Computed values

Task: estimate the r2SCAN meta-GGA result for TiReSn2S8 in C2/m.
Answer: heat of formation -0.67 eV per atom

Q: What does MACE-MPA-0 (machine-learned potential) give for MgRu2Al3 in P4/mmm (remark: without LO-TO splitting)?
A: The highest Γ-point phonon frequency is 368 cm^-1.

Q: What does DFT (PBEsol) give for Cs2AcLaSe4 in P2/m?
A: The incompressibility is 33 GPa.

Q: What does DFT (PBEsol) give for Zn2CoNi in C2/m?
A: The lowest zone-center optical phonon frequency (negative if imaginary) is 130.1 cm^-1.

Task: estimate the DFT (PBEsol) result for Sc2HfGa5 in I4mm.
Answer: elastic constant C33 170.1 GPa, elastic constant C44 32.59 GPa, Poisson's ratio ν_H in the Hill approximation 0.326, longitudinal acoustic velocity (polycrystalline average) 4.489 km/s, polycrystalline shear wave velocity 2.280 km/s and Debye characteristic temperature from elastic data 293.1 K

Task: estimate the r2SCAN meta-GGA result for HfCuPd3Zn in R3m.
Answer: heat of formation -0.40 eV per atom

Task: estimate the r2SCAN meta-GGA result for Zr3Ir2NiZnAl2 in Amm2 (keeping the Ti3Ir2NiZnAl2 lattice).
Answer: resistivity ρ at 300 K 61.2 μΩ cm

Q: What does r2SCAN meta-GGA give for Ga2BN2P in Imm2 (uniaxial strain ε = +2% along [001]) (remark: without LO-TO splitting)?
A: The highest Γ-point phonon frequency is 805 cm^-1.

Q: What does DFT (PBEsol) give for Ga4NAs2Sb in I-4?
A: The lowest zone-center optical phonon frequency (negative if imaginary) is 72.98 cm^-1.

Task: estimate the DFT (PBEsol) result for Hf3MoRu2 in P4/mmm.
Answer: heat of formation -0.50 eV per atom

Task: estimate the DFT (PBEsol) result for LaIr5Al2 in I4/mmm.
Answer: cell volume per atom 15.3 Å^3/atom

Q: What does r2SCAN meta-GGA give for ordered SnSe0.8Te0.2 in Immm?
A: The heat of formation is -0.37 eV per atom.

Task: estimate the r2SCAN meta-GGA result for Ti3TaC in Pm-3m.
Answer: average DOS within approximately ±0.2 eV of the Fermi level 0.921 states/eV per atom

Q: What does LDA+SOC give for CuIr3 in Cmmm (under uniaxial strain of +2.4% in the [100] direction, other dimensions fixed)?
A: The average DOS within approximately ±0.2 eV of the Fermi level is 1.415 states/eV per atom and the average Fermi velocity is 2.811 10⁵ m/s.

Q: What does PBEsol+SOC give for HfAu4Al in Cmmm?
A: The average DOS within approximately ±0.2 eV of the Fermi level is 0.147 states/eV per atom.

Q: What does MACE-MPA-0 (machine-learned potential) give for Pd2Ni3Sn2 in R-3m?
A: The elastic constant C11 is 227.0 GPa, the elastic constant C12 is 130.0 GPa, the elastic constant C13 is 86.22 GPa, the elastic constant C33 is 184.8 GPa and the elastic constant C44 is 8.89 GPa.

Task: estimate the HSE06 hybrid DFT result for MnCu2Ga in P4/mmm (remark: not the ground state; doubtful: it relaxed to a cell whose proportions differ from the given one's by over 8%).
Answer: calculated E_gap 0.00 eV

Q: What does HISS give for Zr6CN5 in P4/mmm?
A: The average DOS within approximately ±0.4 eV of the Fermi level is 0.245 states/eV per atom.

Task: estimate the r2SCAN meta-GGA result for ScNiAs in F-43m (-0.5% biaxial strain in the (001) plane).
Answer: calculated E_gap 0.54 eV

Task: estimate the r2SCAN meta-GGA result for PbCdSnS3 in P3m1.
Answer: heat of formation -0.58 eV per atom

Task: estimate the WC result for ZrNiGe in P4/nmm (remark: doubtful: it includes the strain energy of another functional's geometry).
Answer: heat of formation -0.82 eV per atom

Q: What does HSE06 hybrid DFT give for Cs2ScAlTe4 in C2?
A: The calculated min. direct gap is 2.885 eV.

Task: estimate the r2SCAN meta-GGA result for TiW2RuN4 in P-3m1.
Answer: theoretical density 11.94 g/cc, mean NN distance 2.142 Å, unit-cell parameter a 2.864 Å, c lattice constant 11.22 Å and mean distance between the tungsten site and the 6 closest atoms 2.122 Å

Task: estimate the PET-OMAD-S (machine-learned potential) result for PdTe5 in P2/m.
Answer: lowest zone-center optical phonon frequency (negative if imaginary) 61.19 cm^-1